Calculated properties

With hybrid DFT (HSE06), we obtain for the point defect Gd(Nb) in ζ-Nb₂O₅ a distance of the Gd atom from the lattice site, charge 0 of 0.06 Å.

Calculations on the reaction Mo(N(CH3)2)3(NH)* → Mo(N(CH3)2)2(NH)* + N(CH3)2* on Mo/N-terminated β-Mo2N(001) with r2SCAN+rVV10//rev-vdW-DF2 (remark: this method puts whole depositions too far uphill) yield a reaction energy with each species adsorbed separately of -0.02 eV.

Calculations on Sc-substituted perovskite BaZrO₃ (1 Sc_Zr + 1 H_i per 8 f.u.) (unstressed, most stable arrangement identified, Pm space group, pseudo-cubic notation with a ≤ b ≤ c) with PBEsol on r2SCAN+rVV10 geometries (remark: not checked against measurements) yield a mean Born effective charge Z*aa of Ba of 2.73 e, an average Born effective charge of Ba along the b axis of 2.76 e, a mean Ba Born charge Z* parallel to the c axis of 2.75 e, a mean Born effective charge Z*aa of Zr of 6.05 e, an average Born effective charge of Zr along the b axis of 5.89 e and a mean Zr Born charge Z* parallel to the c axis of 6.05 e.

Calculations on a surface Hf atom (bonded to 5 O and F, and to Br of the adsorbate; 3.2 Å below the adsorbate-free surface's top heavy atom) beside reacted HBr (split into Br (on Hf) and H (on O)) on amorphous HfO2 with 6.7 F per nm² (coverage 0.84 per nm²) with PBEsol ΔSCF on r2SCAN+rVV10 geometries (remark: its lab check passed, but had no case like this; one small patch, and a learned potential made the glass; the surface is metastable, as it has a lower form; other products may be lower; less sure for a transition metal in a compound) yield a ΔBE(Hf 4f7/2) vs. the substrate peak of 0.45 eV.

With r2SCAN with semicore states, we obtain for an O atom (bonded to 2 In and 1 Ga at 1.82 to 2.24 Å) in indium gallium oxide (amorphous, 1 In per 2 Ga) (defect-free quenched configuration #3) (remark: such values missed their lab check; a learned potential made the glass) a nuclear quadrupole coupling constant C_Q of ¹⁷O of 5.44 MHz.

Calculations on an added F atom (bonded to 1 Ga at 1.90 Å and 1 In at 2.24 Å with an angle of 111°; 1.2 Å into the amorphous In3GaZn2O8 from the interface) at an O vacancy with added F (charge +1; 1.2 Å into the amorphous In3GaZn2O8 from the interface) in a stack of all-amorphous Al₂O₃-on-In₃GaZn₂O₈ stack with hybrid DFT (HSE06) (remark: one small model of the interface) yield a q_F (IAO, ground state) of -0.50 e.

With HISS, we obtain for Mn on Ti's site in rutile TiO2 (P42/mnm) (net spin 4 μB at charge +1 and 3 μB at charge 0) (remark: the same atoms are lower as another defect; depends on the cell's size; the host also self-traps holes; such values missed their lab check) a vertical valence-band-to-defect transition energy, initial charge +1 of 2.16 eV.

With RPBE, we obtain for Cu substitution for Si at the Si-terminated NiSi₂(111) ∥ Ti-terminated TiN(111) CSL interface (1 solute per 0.88 nm², 7:12 surface unit cell match, twist angle 10.9°, TiN strain -2.8% and -2.8%) (remark: the same calculation in r2SCAN missed its lab check; an idealized interface, with no sites tried inside the TiN; the conductor would break within itself first) a Rice-Wang change in work of separation per solute atom, solute on the NiSi₂ fracture surface (negative if embrittling) of 0.05 eV.

Calculations on the reaction W(CO)5* → W(CO)4* + CO* (further dissociation; following W(CO)6 → W(CO)5* + CO*; the grafted W is bonded to four Cu of the surface) on uncovered Cu(111) surface (0.88 nm² surface cell) with r2SCAN+rVV10 yield a zero-point energy correction to the activation energy of -0.03 eV and a zero-point vibrational contribution to the energy of reaction of -0.04 eV.

Calculations on Ge-substituted AlSb (F-43m, 1.56% Ge occupancy on the Sb site, 2.7×10²⁰ cm⁻³) (periodic impurity array (q = 0), undoped r2SCAN+rVV10 latt. params., w/o SOC) with DFT (r2SCAN) (remark: not checked against measurements) yield a carrier group velocity at the Fermi surface divided by that of the pristine host band, corrected for the array's zone folding of 0.98, a Bloch character of the unfolded band at the Fermi energy of 97 %, a contribution of germanium orbitals to the band on the Fermi surface (FS) of 2.5 % and a Fermi-surface band character from the original atom on the dopant site, before substitution of 1.4 %.

Calculations on the (213̄1) twin in hcp Ru with S atoms at the boundary (interstitial site, solute coverage 3.21 atoms/nm²) with LAK + Landauer transport (remark: the same calculation in r2SCAN missed its lab check on pure metals' clean boundaries; may not be converged) yield a ΔRA relative to the clean boundary of -0.012 fΩ m², a Sharvin-corrected specific resistance of 0.766 fΩ m², a mean reflection coefficient for electrons of 53.7 % and a ballistic Landauer conductance per unit area of 0.7015 ×10¹⁵ S/m².

With transition-state theory with Eckart tunneling on PBE0-D3(BJ)//ωB97X-D3(BJ), we obtain for the gas-phase abstraction SnCl2 + GeH3 → SnCl + GeH3Cl (remark: overstated, as the saddle lies below the reactants) a base-10 logarithm of the limiting high-pressure rate constant k∞ in cm³ molecule⁻¹ s⁻¹ at 100 °C of -11.3, a base-10 logarithm of the limiting high-pressure rate constant k∞ in cm³ molecule⁻¹ s⁻¹ at 200 °C of -11.8, a base-10 logarithm of the limiting high-pressure rate constant k∞ in cm³ molecule⁻¹ s⁻¹ at 300 °C of -12.1 and a base-10 logarithm of the limiting high-pressure rate constant k∞ in cm³ molecule⁻¹ s⁻¹ at 400 °C of -12.3.

Calculations on the tetragonal SrTiO₃(001) surface with TiO₂ termination, bare to begin with, plus 0.8 adsorbed HBr per nm² (1.21 nm² surface cell) with r2SCAN+rVV10 (remark: from a provisional projection) yield a mean ICOHP of the intact back bonds to Sr, Ti before the modification (surface O bonded to 1 H of the added atoms) of -2.64 eV and a mean ICOHP of the intact back bonds to Sr, Ti after the modification (surface O bonded to 1 H of the added atoms) of -1.51 eV.

With DFT (r2SCAN), we obtain for GaN (hexagonal, P63mc) with 6.25% Ca occupancy on the Ga site (2.7×10²¹ cm⁻³) (periodic dopants in the neutral charge state, lattice vectors of the r2SCAN-relaxed undoped host, spin-orbit effects omitted) (remark: not checked against measurements; the valence band edge is ill-defined) a dopant-induced shift ΔE of the lowest-lying sublevel of the minority-spin valence-band edge of -0.093 eV, a minority-spin spectral weight carried by the lowest level arising from the splitting of the valence band maximum (VBM) of 63 %, an energy of the second-lowest minority-spin VBM-derived level relative to the undoped VBM of 0.343 eV and a spectral weight of the second-lowest VBM-derived level (minority spin) of 29 %.

Calculations on the band of the skeletal bend at N bonded to two Al and two C (mixed with the symmetric Al-N stretch of N bonded to two Al and two C; one mode per cell) at the reacting site before the step SiMe3* → SiMe2* + Me* (earlier: SiMe3(NMe2) dissociates at its bond to NMe2) on bare Al(111) (1.1 nm² cell) with rev-vdW-DF2 (remark: not checked against measurements) yield an infrared band strength per cell for out-of-plane polarisation of 4.2 km/mol.

With HSE06 (relaxed in HSE06), we obtain for an O vacancy holding one H in amorphous In-Hf oxide (In:Hf = 5:1) (Fermi level at the conduction band minimum, against ½O2 and ½H2) (remark: a learned potential made the glass; not checked against measurements; some of its traps are shallow in r2SCAN, and may ionise in a larger cell) a σ(E_f) over sites, q = -1 of 0.71 eV.